optB88-vdW//r²SCAN+rVV10 gives the reaction [C6H4N3]* + HfCl4 → Cl* + [C6H4N3]HfCl3 at a full inhibitor layer of benzotriazole (bound by benzotriazole + OH* → C6H4N3* + H2O; 2.1 per nm²) on amorphous SiO2 with 4.1 OH/nm² (slab cell with a surface area of 1.45 nm²) (remark: not checked against measurements; an unconfirmed saddle; one patch of a glass that a learned potential made; the slab has a lower form) an apparent barrier (transition state vs. separated reactants) of 0.34 eV and an E_a from the adsorbed state of 1.51 eV.
r²SCAN+rVV10 gives a free-standing (011) slab of monoclinic (P21/c) ZrO2 with 7 cation layers (bare surfaces) (remark: this method missed its lab check) a Δd_1,2/d_bulk (cation layers counted from the higher-vacuum-level face) of -4.8 %, a Δd_2,3/d_bulk (cation layers counted from the higher-vacuum-level face) of 1.2 %, a Δd_3,4/d_bulk (cation layers counted from the higher-vacuum-level face) of 0.6 %, a Δd_4,5/d_bulk (cation layers counted from the higher-vacuum-level face) of -2.4 %, a Δd_5,6/d_bulk (cation layers counted from the higher-vacuum-level face) of 5.8 % and a Δd_6,7/d_bulk (cation layers counted from the higher-vacuum-level face) of -17.0 %.
DD-RSH-CAM gives interstitial Ni in zinc-blende GaP (remark: a lower state may be missing; less sure for a partly filled d or f shell; this method missed its lab check) a trap level E_t − E_v (+2/+1) of 0.33 eV, a trap depth E_c − E_t (+2/+1) of 1.98 eV, a trap level E_t − E_v (+1/0) of 2.21 eV and a trap depth E_c − E_t (+1/0) of 0.10 eV.
ωB97M-V//ωB97X-D3(BJ) predicts that the gas-phase dissociative ionization e⁻ + NbF4(NCO) → NbF3(NCO)⁺ + F + 2 e⁻ (remark: not checked against measurements) has a 0 K thermochemical threshold energy of 12.91 eV.
scalar-relativistic r²SCAN gives a free pair of neutral nitrogen and chromium atoms (most stable electronic state found within the spin-unrestricted approach) a ⟨S²⟩ at 0.35 Å of 0.75, a ⟨S²⟩ at 0.4 Å of 0.75, a ⟨S²⟩ at 0.45 Å of 0.75, a ⟨S²⟩ at 0.5 Å of 0.75, a ⟨S²⟩ at 0.6 Å of 3.75 and a ⟨S²⟩ at 0.7 Å of 3.75.
r²SCAN+rVV10//rev-vdW-DF2 predicts that CHCCHCHC* dissociation into CCHCHC* and CH* on Rh(111) (remark: not checked against measurements; the slab's lower magnetic state isn't used) has a reaction energy relative to isolated adsorbed species, without coadsorbate interactions of -0.61 eV.
rev-vdW-DF2 gives adsorbed Al(CH3)I2 on Mo(111) a d(Al_ads–Mo_surf), shortest of 2.66 angstrom, a d(C_ads–Mo_surf), shortest of 2.27 angstrom, a d(I_ads–Mo_surf), shortest of 2.73 angstrom, an intra-adsorbate Al–C bond length of 2.19 angstrom, a maximum C–H bond distance in the adsorbate of 1.11 angstrom and a maximum Al–I bond distance in the adsorbate of 2.98 angstrom.
scalar-relativistic PBE0 predicts that a free pair of neutral helium and lead atoms (energies in the center-of-mass system, collision at zero impact parameter, lowest state found) (remark: not checked against measurements) has a minimum internuclear distance at a collision energy of 300 eV of 0.4948 angstrom, a minimum internuclear distance at a collision energy of 1000 eV of 0.3131 angstrom and a minimum internuclear distance at a collision energy of 3000 eV of 0.1894 angstrom.
ωB97M-V//ωB97X-D3(BJ) gives gaseous RuOI (name: iodooxoruthenium) (remark: not checked against measurements; a ground state's spin is unsure; spin-contaminated) an adiabatic ionization energy (AIE) of 8.93 eV.
PBEsol on HSE06 geometries predicts that interstitial H (charge -1; 4.3 Å into the amorphous SiO2 from the interface; nearest its centre are H at 0.0 Å, Si at 1.5 Å and O at 2.2 Å) in a stack of film of SiO2 on (001) Si0.75Ge0.25 fully strained to Si (remark: atoms' shifts narrowly missed their lab check; one small model of the interface; the alloy is an ordered stand-in) has an initial-state O 1s binding energy shift due to the defect, for a single atom 3.0 Å from the defect centre of -0.77 eV, an initial-state O 1s binding energy shift due to the defect, for a single atom 3.1 Å from the defect centre of -0.71 eV, a defect-induced Si 2p BE shift without final-state effects (one atom 3.1 Å from the defect center, lower signed value of the 2 site types there) of -1.10 eV, an initial-state Si 2p core-electron binding energy shift (ΔCEBE) induced by the defect on one atom lying 3.1 Å from its centre, the higher in value of 2 classes at that radius of -0.65 eV, an initial-state Si 2p binding energy shift due to the defect, for a single atom 3.2 Å from the defect centre of -0.92 eV and an initial-state O 1s binding energy shift due to the defect, for a single atom 3.2 Å from the defect centre of -1.84 eV.
r²SCAN+rVV10 predicts that cerium-doped Hf0.25Zr0.75O2 in the polar Pca2_1 phase, Ce on 3.12% of cation sites (no applied stress, one SQS realization with cell contents Zr24Hf7CeO64) has a density of 7.035 g/cm³ and an effective polar phonon frequency ω_eff of 304 cm^-1.
r²SCAN gives an O atom (bonded to 1 In, 1 Ga and 2 Zn; 2.88 Å from the defect) at interstitial H (charge -1; as H on metal; nearest metals Ga at 1.8 Å, Zn at 1.9 Å, In at 2.0 Å, Ga at 3.3 Å and Zn at 3.7 Å) in amorphous indium gallium zinc oxide with an atomic ratio of In:Ga:Zn = 2:2:1 (remark: not checked against measurements; a learned potential made the glass; usually not the lowest form at this charge; without the cell's charged background, about 0.2 eV higher per unit of positive charge; with the core hole its sign may differ) an initial-state O 1s binding energy relative to the average for oxygen in the defect-free film of 0.05 eV and a defect-induced initial-state shift in the O 1s binding energy of the same atom of 0.06 eV.
HSE06 gives an O vacancy near the interface of Al2O3 on Si(001) (4.3 Å into the amorphous Al2O3 from interface 1, the upper (001) face of Si against Al2O3, at a site bonded to 3 Al) (remark: one site in one model; one charge is only metastable; includes a wider rearrangement of the stack; not converged with the cell's size; an unsure charge correction; a lower structure may be missing; this method missed its lab check) a +2/+1 trap level above the silicon valence band edge of 2.05 eV, an E_c − E(+2/+1), Si of -0.92 eV, a defect level (+2/+1) above E_V of a-Al2O3 of 4.58 eV and a depth of the (+2/+1) defect level below the conduction band edge of amorphous Al2O3 of 0.86 eV.
r²SCAN-D4//ωB97X-D3(BJ) gives the gas-phase ion-pair formation e⁻ + CdMe2 → CdMe⁺ + CH3⁻ + e⁻ (remark: not checked against measurements) a 0 K thermochemical threshold energy of 9.71 eV.
r²SCAN predicts that the 14 O atoms (those within 4 Å of the defect) at an O vacancy holding one H (charge +1; as H on metal; the missing O was bonded to 3 Ga; nearest metals Ga at 1.7 Å, Ga at 1.8 Å, Ga at 2.2 Å, Ga at 3.5 Å and Ga at 3.5 Å) in amorphous Ga-Zn oxide (Ga:Zn = 5:1) (remark: not checked against measurements; a learned potential made the glass; without the cell's charged background, about 0.2 eV higher per unit of positive charge) has an initial-state contribution to the mean oxygen 1s binding-energy shift from the same atoms in the absence of the defect of 0.15 eV.
r²SCAN-D4//ωB97X-D3(BJ) predicts that the gas-phase dissociative electron attachment e⁻ + SiMe3(NHSiMe3) → SiMe2(NHSiMe3)⁻ + CH3 (remark: not checked against measurements) has a 0 K thermochemical threshold energy of 2.76 eV.
rev-vdW-DF2 predicts that adsorbed CH3C on the (10-11) surface of ruthenium (lateral cell area: 0.93 nm²) has an E_f per adsorbate at 8.6 nm⁻² (average, referenced to CH4(g) and H2(g)) of 0.85 eV, an E_f per adsorbate at 9.7 nm⁻² (average, referenced to CH4(g) and H2(g)) of 1.04 eV and an E_f per adsorbate at 10.8 nm⁻² (average, referenced to CH4(g) and H2(g)) of 1.22 eV.
ωB97M-V//ωB97X-D3(BJ) gives the gas-phase dissociative electron attachment e⁻ + ZrCl3(NHtBu) → ZrCl2(NHtBu) + Cl⁻ (remark: not checked against measurements) a 0 K thermochemical threshold energy of 1.43 eV.
rev-vdW-DF2 gives CH3NH* → CH3N* + H* on Co(0001) (remark: not checked against measurements) a reaction energy relative to isolated adsorbed species, without coadsorbate interactions of -0.68 eV.
RPBE on r²SCAN geometries gives Ge substituting for Sc in Al3Sc (Pm-3m, cubic) (chemical potentials bounded by the elemental phases or spontaneous vacancy formation, competing compounds not considered) (remark: not checked against measurements) a dissolution energy of Ge from bulk Ge (Al-rich) of 1.21 eV and a dissolution energy of Ge from bulk Ge (Sc-rich) of 2.96 eV.
PBEsol gives a single Cu adatom on θ-TaN(0001), with a full layer of NH in the places of the next N (unreacted with the surface) (remark: the same calculation in r2SCAN+rVV10 missed its lab check; an idealized termination) an adsorption energy relative to the isolated gas-phase atom (positive = exothermic) of 2.02 eV.
scalar-relativistic LDA gives a free pair of neutral magnesium and hafnium atoms (energies in the center-of-mass system, collision at zero impact parameter, lowest state found) (remark: not checked against measurements; lacks spin-orbit coupling, which matters here) a minimum internuclear distance at a collision energy of 1 eV of 2.184 angstrom, a minimum internuclear distance at a collision energy of 3 eV of 1.976 angstrom, a minimum internuclear distance at a collision energy of 10 eV of 1.609 angstrom, a minimum internuclear distance at a collision energy of 30 eV of 1.310 angstrom and a minimum internuclear distance at a collision energy of 100 eV of 1.010 angstrom.
r²SCAN gives interstitial Ir in beta-Si3N4 (charge -1, atom: N with 3 Si at 1.73 to 1.82 Å and 1 Ir at 2.15 Å, 2.2 Å from the defect) a N Bader charge q (ground state) of -2.16 e and a change in N Bader charge relative to the perfect crystal of 0.15 e.
r²SCAN on HSE06 geometries predicts that interstitial Ti in 4H-SiC (4H polytype, charge 0, spin 1, about Cs symmetry, nucleus: Si with 4 C at 1.79 to 1.99 Å and 1 Ti at 2.22 Å, 2.22 Å from the atom with the most spin, mean of 2 alike) (remark: the ground state is unsure) has a site spin magnetisation (Voronoi-cell integration) of 0.060 electrons.
r²SCAN predicts that an O atom (bonded to 2 Ga and 1 Zn; 3.71 Å from the defect) at an O vacancy holding one H (charge +1; as H on metal; the missing O was bonded to 1 In, 2 Ga and 1 Zn; nearest metals Ga at 2.0 Å, Ga at 2.0 Å, Zn at 2.1 Å, In at 2.4 Å and Zn at 3.7 Å) in amorphous InGaZnO4 of low density (5.24 g/cm³) (remark: such values missed their lab check; a learned potential made the glass; the structure isn't a minimum in HSE06) has a ¹⁷O quadrupole coupling C_Q (eQV_zz/h) of 4.02 MHz and a quadrupolar asymmetry parameter η_Q of 0.59.
transition-state theory on r²SCAN+rVV10 predicts that tetrakis(dimethylamido)molybdenum adsorbed on amorphous Ta2O5 with 4.7 OH/nm² (slab cell with a surface area of 1.27 nm²) (remark: not checked against measurements; one patch of a glass that a learned potential made; the slab has a lower form) has an Arrhenius activation energy of molecular desorption at 250 °C of 1.61 eV, a log10(ν_des / s⁻¹) for desorption of the intact molecule at 250 °C of 24.5, a log10[k_des,mol (s⁻¹)] at 150 °C of 5.4, a log10[k_des,mol (s⁻¹)] at 250 °C of 9.1 and a log10[k_des,mol (s⁻¹)] at 350 °C of 11.5.
RPBE ΔSCF on r²SCAN+rVV10 geometries predicts that a C atom (bonded to 2 H and 2 C; C-C 1.50 Å) of gaseous 1-ethylcyclopentadiene (EtCpH) (one molecule in free space) has a C 1s CEBE (vs. vacuum, calibrated to one measured line) of 290.61 eV and a C 1s chemical shift referenced to the carbon atom bonded to 4 H in the free CH4 molecule of -0.23 eV.
r²SCAN + defect scattering theory predicts that Si on W's site in W (Im-3m) (remark: spin-orbit coupling would change it) has a Δρ_0/c in the dilute limit of 8.49 μΩ cm per at.%.
ωB97M-V/SMD//B3LYP-D4 gives the Ti–O cleavage reaction Ti(OH)3–OSi(OH)3 + HF + H3O⁺ in water (titanium silicate cluster model) (3 more waters included explicitly, 1 mol dm⁻³ etchant with its components already associated, metal first takes up the new ligand) (remark: this method missed its lab check; the change with temperature is unreliable; the metal has fewer neighbors than in many solids, so may react far more easily than its film; the metal may hold too few waters; ωB97M-V's barriers on metals are below measured ones; forms with a further bridge, which can be much lower, were left out) an overall free-energy barrier ΔG‡ (80 °C, largest climb from the reactants or any earlier minimum) of 32.8 kJ mol⁻¹ and a log10 of the pseudo-first-order Eyring rate constant per bond in s⁻¹ at 80 °C and 1 mol/L preassociated etchant of 8.0.
PBE0-D3(BJ)/SMD//B3LYP-D4 predicts that Ge-Te bond breaking by acid hydrolysis (H3O⁺, aqueous) in the GeH2(OH)-TeGeH3 cluster model of GeTe (explicit solvation by 3 extra waters, 1 molar etchant, direct channel, not via an adduct) (remark: this method missed its lab check; probably too high, as the hydronium must stay beside the bond) has an overall free-energy barrier ΔG‡ (25 °C, largest climb from the reactants or any earlier minimum) of 101.3 kJ mol⁻¹ and a log10 of the reaction rate per bond in 1/s from the Eyring equation at 25 °C with 1 M etchant of -4.9.
PBEsol on r²SCAN geometries gives an O vacancy (3.8 Å into the amorphous HfO2 from the electrode's outer plane; nearest its centre are O at 1.8 Å, O at 1.9 Å and O at 2.0 Å) in a stack of TaN(001)/a-HfO2/TaN(001) stack with 4.8 extra O atoms per nm² (remark: atoms' shifts narrowly missed their lab check; one small model of the interface; the stack has a lower, rebuilt form) a mean defect-induced chemical shift of the oxygen 1s binding energy (initial state, 3 atoms, higher-valued of 2 environments at 3.7 Å from the defect centre) of 0.00 eV and an initial-state Hf 4f binding energy shift due to the defect, for a single atom 3.7 Å from the defect centre of 0.23 eV.
r²SCAN+rVV10 predicts that Mo(C6H6)2 adsorbed on hydroxylated monoclinic HfO2(-111), with 2.3 terminal OH and 2.3 bridging OH per nm² (coverage 0.76 per nm², intact) has a substrate deformation energy E_def,sub of 0.06 eV, an adsorbate strain energy (distortion/interaction analysis) of 0.04 eV, an E_int between the deformed adsorbate and surface of -0.94 eV and an E_ads,nl (nonlocal dispersion part of the adsorption energy) of -0.53 eV.